Formula & Case & Functional & Remark & Energy barrier to migration with the cell volume changed hydrostatically by -1.5% [eV] & Energy barrier to migration with the cell volume changed hydrostatically by +1.5% [eV] & Diffusion barrier with -2% equibiaxial strain applied in the (001) plane (most favourable orientation) [eV] & Diffusion barrier with +2% equibiaxial strain applied in the (001) plane (most favourable orientation) [eV] & Em under [110] uniaxial stress at -1% strain (most favourable orientation) [eV] & Em under [110] uniaxial stress at +1% strain (most favourable orientation) [eV] \\
\hline
zinc-blende ZnS & diffusion of the Ti(Zn)-V(Zn) complex, path: the lowest for long-range travel, charge 0 & r2SCAN & a rival form or path lies close; not checked against measurements & 1.270 & 1.208 & 1.158 & 1.147 & 1.200 & 1.221 \\
cubic Sc2O3 & diffusion of the Ge(Sc)-V(Sc) complex, path: the lowest for long-range travel, charge -2 & r2SCAN & a rival form or path lies close; not checked against measurements & 2.308 & 2.391 & 2.148 & 2.164 & 2.271 & 2.276 \\